r2SCAN+D3(BJ)-ATM+SOC gives arsenic on the sulfur site (As_{S}) (site 6 of 6) in Mo₃ReS₆Te₂ [P1, #1] (1 in 12) (remark: doubtful: it includes the strain energy of another functional's geometry) a substitution energy of 0.79 eV. LDA (VWN) predicts that the (0001) facet of Li₂NiO₂ [P-3m1, #164] (14.8 Å film) has a calculated bandgap of 0.92 eV. PBEsol gives the (001) facet of Au₄Cu₄Sn [I4/m, #87] (4.3 Å film) an average nearest-neighbour interatomic distance of 2.525 Å, a height difference between the highest and lowest nuclei in the film of 2.461 Å and a minimum interatomic distance of 2.406 Å. LDA predicts that the (110) facet of NiAu₃ [P4/mmm, #123] (10.2 Å film) has an average DOS within approximately ±0.2 eV of the Fermi level of 0.872 states/eV per atom. rVV10 gives Zr4Zn2In5 [P2/m] (remark: doubtful: it includes the strain energy of another functional's geometry) an E_form of -0.24 eV per atom. LDA gives Pb substituting for Al in Ta6AlGe [Pm-3] (1 in 4) an average DOS within approximately ±0.4 eV of the Fermi level of 1.028 states/eV per atom. TM predicts that the (110) facet of SrScCuSeTe₂ [Cmcm, #63] (4.0 Å film) has an ionization energy of 4.76 eV. r2SCAN predicts that the (10-11) facet of Ir₄Ni [R-3m, #166] (9.3 Å film) has a γ_surf of 2.99 J m⁻². r2SCAN predicts that platinum on the silicon site (Pt_{Si}) (site 3 of 3) in beta′-Mg₉Si₅ (1 in 10) has a substitution energy of -1.28 eV. HSE06 gives the (010) facet of InGaBP₃ [Cm, #8] (3.7 Å film) an ionization energy of 5.88 eV. LDA predicts that a neutral N vacancy (site 2 of 3) in Zr5TiN6 [P-3m1] (36-atom cell, from the pure elements) (remark: doubtful: it includes the strain energy of another functional's geometry) has a defect formation enthalpy ΔHf of 3.58 eV. PBEsol+D3 predicts that the (010) surface of LiCaGaN2 [P21/c] (13.8 Å film) has a conduction band minimum below the vacuum level of 1.82 eV. PBEsol predicts that the (0001) facet of Co₃PtNi₃ [P6₃/m, #176] (4.1 Å film) has a work function Φ of 5.21 eV. r2SCAN+D3(BJ)-ATM gives a neutral Se vacancy in InSeS [P21/c] (24-atom cell) a calculated widest gap in the density of states around EF of 1.298 eV and a calculated occupied-unoccupied gap of 1.298 eV. LDA gives CaCo2As2 [P4/nmm] a net magnetization of 0.09 μB/atom. r2SCAN+D3(BJ) gives Br substituting for Se (site 1 of 4) in TaSe2 [P-6m2] (1 in 24) an average DOS within approximately ±0.4 eV of the Fermi level of 0.612 states/eV per atom. r2SCAN gives La3Pd3Ag3Al5Ga [P1] (middle pair) an average DOS within approximately ±0.4 eV of the Fermi level of 0.600 states/eV per atom and a pairwise interaction energy ΔE_int (positive = repulsive) of 0.002 eV. PBEsol gives ScRuNiZn [F-43m, #216] an average DOS within approximately ±0.2 eV of the Fermi level of 0.690 states/eV per atom, a ⟨vF⟩ of 3.817 10⁵ m/s, a GH of 55.61 GPa, a Young's modulus E in the Hill approximation of 149.3 GPa, a C11 of 204.4 GPa and a C12 of 135.1 GPa. PET-OMAD-S (machine-learned potential) gives Cu₂Au₃Sn [P1, #1] a compression modulus of 122 GPa. SevenNet-0 (machine-learned potential) predicts that a neutral vacant cobalt site (Va_{Co}) in Hf₂Co₂Pt₂ZnAl [P-4m2, #115] (32-atom cell, from the pure elements) has a defect formation enthalpy ΔHf of 0.23 eV. PBEsol gives the (110) facet of tetragonal NaBH₄ [P4₂/nmc, #137] (9.0 Å film) a γ_surf of 0.12 J m⁻². r2SCAN predicts that the (110) surface of BeCu [Pm-3m] (20.7 Å film) (remark: doubtful) has a minimum interatomic distance of 2.269 Å. r2SCAN predicts that Si substituting for Ge in SrAuCuGe2 [I-4m2] (1 in 10) has a lattice parameter a of 4.370 Å, a cell parameter along the c axis of 10.39 Å, an average distance from the dopant site to its 5 nearest neighbors of 2.457 Å and a per-atom volume change ΔV/V0 of -0.684 %. AM05 gives Ta₂MoZnGa [Pmc2₁, #26] (remark: doubtful: it includes the strain energy of another functional's geometry) an enthalpy of mixing ΔH_mix from the P4/mbm end members Ta₂MoGa₂ and Ta₂MoZn₂ of -34.77 meV/atom.